Task: estimate the PBEsol result for orthorhombic Pca2_1 ZrO2:Ge with Ge on 6.25% of cation sites and the dopants put into adjacent cation planes in turn, the planes normal to the polar phase's c axis (mechanically free, Zr30Ge2O64 cell, lowest of the unconstrained pathways found for reversing the polarization of 32 formula units) (remark: not checked against measurements).
Answer: switching barrier 4.6 meV per formula unit

Q: What does r2SCAN+rVV10//rev-vdW-DF2 give for the CH2CO/Ru(10-15) adsorption system (remark: the same calculation in rev-vdW-DF2 missed its lab check)?
A: The adsorption energy (negative if bound) is -2.70 eV and the formation energy (against CH4(g), H2O(g) and H2(g)) is 1.59 eV.

Task: estimate the PBE0-D3(BJ)//ωB97X-D3(BJ) result for the product complex of the gas-phase silylation Pt(CH3)3Cp + SiH4 → Pt(SiH3)(CH3)3 + CpH (singlet) (remark: not checked against measurements).
Answer: enthalpy at 298 K relative to the separated reactants -23.1 kJ/mol

Task: estimate the transition-state theory on ωB97M(2)//PBE0-D3(BJ) result for the gas-phase reaction GeH3(tBu) → GeH4 + Me2C=CH2 (remark: not checked against measurements).
Answer: log10 of the high-pressure rate constant in s⁻¹ (200 °C) -31.6, log10 of the high-pressure rate constant in s⁻¹ (300 °C) -23.7 and log10 of the high-pressure rate constant in s⁻¹ (400 °C) -18.2

Task: estimate the optB88-vdW//r2SCAN+rVV10 result for the reaction O-H* + Ru(dmbd)(CO)3 → O-Ru(CO)3(dmbd·H)* (Ru(dmbd)(CO)3 = tricarbonyl(2,3-dimethylbutadiene)ruthenium) at a full inhibitor layer of trimethoxy(propyl)silane (bound by Si(nPr)(OMe)3 + H* → SiC5H13O2* + CH4O; 2.8 per nm²), less one molecule per cell, on amorphous SiO2 with 4.1×10¹⁴ OH/cm² (1.45 nm² supercell) (remark: not checked against measurements; an unconfirmed saddle; one patch of a glass that a learned potential made; the slab has a lower form).
Answer: transition-state energy (relative to the separated reactants) 0.85 eV and activation barrier (from the adsorbed state) 2.04 eV

Task: estimate the harmonic transition-state theory on rev-vdW-DF2 result for scission of surface-bound CH3OH into surface-bound CH3 and OH on Mo(110) predosed with F to 7.1 atoms/nm² (surface cell area 1.12 nm²) (remark: this method missed its lab check on clean surfaces' barriers; the layer rearranges into a higher form than its reference, and a lower one may exist; the barrier may be too high, as the path starts above the reactants' lowest state).
Answer: log10 of the backward rate constant in s⁻¹ (300 °C, per site at unit coverages) -8.2

Q: What does HSE06 on r2SCAN geometries give for an H on metal at an O vacancy holding one H (charge -1; with two electrons trapped on metals) in amorphous In-Ga-Zn oxide (In:Ga:Zn = 1:1:4) (remark: such values missed their lab check, which had only other elements; a learned potential made the glass; most sites may ionize in a larger cell; some sites include a lasting rearrangement of the glass; most sites are probably less stable than at charge +1)?
A: The size of the quadrupole coupling C_Q of ²H (mean over 12 sites) is 0.064 MHz, the size of the quadrupole coupling C_Q of ²H (lowest of 12 sites) is 0.050 MHz, the size of the quadrupole coupling C_Q of ²H (highest of 12 sites) is 0.086 MHz, the scatter (1σ) of the size of the quadrupole coupling C_Q of ²H (over 12 sites) is 0.012 MHz, the size of the quadrupole coupling C_Q of ²H (mean over the 3 sites where it's bonded to 1 Ga and 1 Zn) is 0.066 MHz and the size of the quadrupole coupling C_Q of ²H (mean over the 5 sites where it's bonded to 2 Zn) is 0.064 MHz.

Q: What does ωB97X-D3(BJ) give for the transition structure for gas-phase silyl-group transfer between SiHCl3 and SiH4 to form SiH3SiHCl2 and HCl (reaction path with 2S+1 = 1)?
A: The Si-Cl distance (breaking bond) is 2.54 Å, the Si-Cl Mayer bond order (breaking bond) is 0.52, the H-Si distance (breaking bond) is 1.75 Å, the H-Si Mayer bond order (breaking bond) is 0.33, the Si-Si distance (forming bond) is 2.58 Å and the Si-Si Mayer bond order (forming bond) is 0.53.

Q: What does PBEsol give for N-substituted o-Hf0.5Zr0.5O2 (Pca2₁, polar) with N on 6.25% of anion sites and compensating vacancies on 3.12% of O sites (relaxed lattice parameters and positions (zero stress), one Hf16Zr16O58N4 SQS, no configurational averaging) (remark: not checked against measurements)?
A: The Hill bulk modulus is 215 GPa and the Hill shear modulus is 97 GPa.

Q: What does RPBE//rev-vdW-DF2 give for the elementary step AlHCl* + * → AlH* + Cl* on Al3Ti(110) with Al termination?
A: The activation barrier from the adsorbed reactant is 0.39 eV.

Q: What does PBEsol give for scandium-doped tetragonal Hf0.25Zr0.75O2 (space group P42/nmc) with Sc on 6.25% of its cation sites and compensating vacancies on 1.56% of its O sites (relaxed lattice parameters and positions (zero stress), one Zr23Hf7Sc2O63 SQS, no configurational averaging) (remark: not checked against measurements)?
A: The shortest edge of the pseudocubic cell is 5.061 Å, the middle edge of the pseudocubic cell is 5.061 Å and the longest edge of the pseudocubic cell is 5.151 Å.

Q: What does CCSD(T)//PBE0-D3(BJ) give for the gas-phase reaction ZnCl(OMe) → ZnHCl + HCHO (remark: not checked against measurements)?
A: The activation enthalpy at 298 K (one step) is 153.7 kJ/mol.

Task: estimate the CCSD(T)//PBE0-D3(BJ) result for the gas-phase reaction PtF3 → PtF2 + F (remark: not checked against measurements; spin-orbit coupling is treated only roughly).
Answer: bond dissociation enthalpy at 298 K 206.5 kJ/mol

Q: What does binary-encounter-Bethe (BEB) theory on Hartree-Fock orbitals with an ωB97M-V threshold give for gaseous BH(OH)2 (name: dihydroxyborane) (remark: not checked against measurements)?
A: The peak total electron-impact ionization cross section is 5.54 Å² and the electron energy at the peak of the ionization cross section is 91 eV.

Task: estimate the DD-r2SCAN result for Al on Hf's site next to a vacancy of O in monoclinic HfO2 (P21/c) (in its lowest form at each charge) (remark: not checked against measurements).
Answer: relaxation volume (charge -1, Fermi level at the valence band top) -3.8 Å³, relaxation volume (charge -1, Fermi level at the conduction band bottom) -5.1 Å³, slope of the formation energy with tensile biaxial strain in the (001) plane (charge -1, Fermi level at the valence band top) 135 meV/% and slope of the formation energy with tensile strain under uniaxial stress along [100] (charge -1, Fermi level at the valence band top) -22 meV/%

Task: estimate the LC-ωPBE-D3(BJ)/SMD//B3LYP-D4 result for the aqueous cleavage of the Ge-Ge bond of GeH2F-GeH3 (a cluster model of germanium) by OH⁻ (3 further explicit waters, etchant at 1 mol/L, associative path) (remark: this method missed its lab check; ωB97M-V's barriers for Ge and SiGe are far above those from measured etch rates).
Answer: Gibbs energy barrier at 25 °C (largest rise from the reactants or any minimum reached first) 89.4 kJ/mol and log10 of the Eyring rate per bond in s⁻¹ (25 °C, 1 mol/L of etchant) -2.9

Q: What does r2SCAN give for Si substituting for Al at the Σ5 (210)[001] symmetric tilt grain boundary in CsCl-type NiAl (substituting on the most compressed Al site, one solute atom per 0.73 nm²) (remark: not checked against measurements)?
A: The segregation energy from a substitutional site in bulk NiAl (negative if bound) is -0.20 eV.

Q: What does r2SCAN + one-dimensional multiphonon theory with HSE06 coupling give for interstitial H in HfSiO4 (I41/amd) (net spin 1 μB at charge 0 and 0 μB at charge -1) (remark: one charge is never the lowest (negative U); one vibration describes it poorly; such values missed their lab check badly, and real capture can be far faster)?
A: The direct multiphonon capture cross-section at 300 K (electron capture at charge 0) is 1.2e-15 cm².

Task: estimate the PBEsol ΔSCF on r2SCAN+rVV10 geometries result for a surface Al atom (bonded to 3 O, and to F of the adsorbate; 0.3 Å above the adsorbate-free surface's top heavy atom) beside intact adsorbed WF6 on clean (0001)-oriented α-Al2O3 surface (adsorbed at an areal density of 0.73/nm²) (remark: its lab check passed, but had no case like this; partly dissociated, with a bond stretched by over 18%; its calibration, in a metal, may not carry over; at best metastable, as a reacted form is lower; a bond of the surface opens).
Answer: core-level Al 2p3/2 binding energy (from the vacuum level of the adsorbate-free surface, calibrated to one measured line) 78.69 eV

Q: What does LAK with a full core hole on r2SCAN geometries give for an O atom (neighbours Zn at 1.94 Å (which has 5 O), In at 2.04 Å (6 O), In at 2.18 Å (4 O); 3.98 Å from the defect) at an O vacancy (charge 0; the missing O was bonded to 2 In, 1 Ga and 1 Zn; nearest metals Ga at 1.6 Å, In at 1.8 Å, Zn at 2.3 Å, In at 2.7 Å and In at 3.5 Å) in amorphous In-Ga-Zn oxide (In:Ga:Zn = 5:1:6) (1 eV broadening, energy scale calibrated to ZnO's measured peak) (remark: not checked against measurements; a learned potential made the glass)?
A: The peak cross-section of the O K-edge absorption (1st of 4 peaks) is 0.81 Mb, the peak cross-section of the O K-edge absorption (2nd of 4 peaks) is 0.79 Mb, the peak cross-section of the O K-edge absorption (3rd of 4 peaks) is 0.55 Mb and the peak cross-section of the O K-edge absorption (4th of 4 peaks) is 0.52 Mb.

Q: What does r2SCAN with semicore states give for an In atom (bonded to 5 O at 2.08 to 2.26 Å) in InGaZnO4 quenched into the amorphous state at 270 K ps⁻¹ (pristine, quenched model 4) (remark: such values missed their lab check, which had only other elements; a learned potential made the glass)?
A: The quadrupole coupling C_Q of ¹¹⁵In is -211 MHz.

Task: estimate the r2SCAN result for scandium-doped Hf0.5Zr0.5O2 in the polar Pca2_1 phase, Sc on 6.25% of cation sites with compensating V_O on 1.56% of O sites (biaxially strained (-1%) (111) film, single Hf15Zr15Sc2O63 SQS, coherent polarization reversal by exchange of the polar and nonpolar spacer layers) (remark: not checked against measurements).
Answer: switching barrier 54.1 meV per formula unit, energy of the reversed state relative to the start, with the dopants left in place 15.5 meV per formula unit and spontaneous polarization (half the charge switched along c) 50.8 μC/cm²

Task: estimate the LAK on r2SCAN geometries result for an O atom (bonded to 1 In and 3 Zn; 3.34 Å from the defect) at an O vacancy holding one H (charge -1; as H on metal; the missing O was bonded to 3 In and 1 Zn; nearest metals Zn at 1.8 Å, In at 1.8 Å, In at 2.2 Å, Zn at 2.9 Å and In at 3.2 Å) in amorphous In-Zn-O with In:Zn = 2:1 (remark: such values missed their lab check; a learned potential made the glass; it may ionize in a larger cell; metals trap two of the electrons, and in HSE06 such forms are almost never as stable as charge +1).
Answer: quadrupole coupling C_Q of ¹⁷O 1.33 MHz

Q: What does rev-vdW-DF2//r2SCAN+rVV10 give for fluorinated wurtzite ZnO(0001), with 5.6 bridging F per nm², after adsorbing 7.4 HF per nm² (1.08 nm² cell) (remark: a rebuilt layer, which a real surface needn't reach; the polar slab has an unscreened field)?
A: The shift of the vacuum level from the unmodified surface (against the potential deep in the slab) is -0.37 eV.

Q: What does r2SCAN on r2SCAN+rVV10 geometries give for a surface Si atom (bonded to 3 Si, and to F of the adsorbate; 0.3 Å below the adsorbate-free surface's top heavy atom) beside reacted BF3 (split into BF2 (on Si) and F (on Si)) on bare Si(100) in the p(2×2) buckled-dimer reconstruction (adsorbed at an areal density of 0.85/nm²) (remark: other products may be lower)?
A: The Bader charge of Si (ground state) is 0.84 e and the Bader charge of Si (with the core hole, counting its charge) is -0.23 e.

Task: estimate the HSE06 ΔSCF result for an O atom (bonded to 3 Al at 1.78 to 1.84 Å; 4.6 Å from the defect's centre; 3.6 Å into the amorphous Al2O3 from the interface) at an O vacancy (charge +2; 5.4 Å into the amorphous Al2O3 from the interface) in a stack of amorphous-Al2O3/β-Ga2O3(-201) stack (remark: atoms' shifts narrowly missed their lab check; one small model of the interface; the glass has partly ordered; includes a wider rearrangement of the stack; atoms move off their sites).
Answer: core-level O 1s binding-energy shift (relative to the same atom without the defect) 1.40 eV

Q: What does PBEsol give for LaRhGe2 (No. 63) (r²SCAN geometry, c < a < b setting)?
A: The ballistic conductance per area (across the (111) plane) is 0.598 ×10¹⁵ S/m².

Q: What does ωB97M-V//ωB97X-D3(BJ) give for the gas-phase dissociative ionization e⁻ + AsH(SiH3) → AsH⁺ + SiH3 + 2 e⁻ (remark: not checked against measurements)?
A: The thermochemical threshold energy at 0 K is 12.05 eV.

Task: estimate the DD-RSH-CAM + a hydrogenic model with r2SCAN's band mass result for P_{In} in bixbyite In2O3 (No. 206) (Wyckoff 24d, CN = 6 (O), d_avg = 2.19 Å) (remark: the host's gap may be too wide).
Answer: transition level above valence band (+2/+1) 3.58 eV, transition level below conduction band (+2/+1) 0.10 eV, transition level above valence band (+1/0) 3.65 eV and transition level below conduction band (+1/0) 0.03 eV

Task: estimate the ωB97M-V//ωB97X-D3(BJ) result for gaseous W(CO)5 (name: pentacarbonyltungsten) (remark: not checked against measurements).
Answer: vertical electron affinity 1.86 eV, adiabatic electron affinity 2.07 eV and anion vertical detachment energy 2.27 eV

Task: estimate the PBEsol result for a 3-atom Pt cluster on clean beta-phase Si3N4(0001) (most favorable adsorption geometry found, cluster unreacted with the surface) (remark: the same calculation in r2SCAN+rVV10 missed its lab check; a much lower form may have been missed; the surface is metastable, as it has a lower form).
Answer: binding energy per atom against isolated adatoms (positive if bound) 0.05 eV, energy to detach one atom as an isolated adatom -0.02 eV and energy per atom relative to the bulk metal 0.27 eV

Q: What does PBEsol give for Mg at the Σ11 (113)[1-10] STGB in fcc Ir (1.17 solutes per nm² of boundary) (remark: the same calculation in r2SCAN missed its lab check)?
A: The segregation energy from its most stable site in bulk Ir (negative if bound) (most stable site) is -0.25 eV.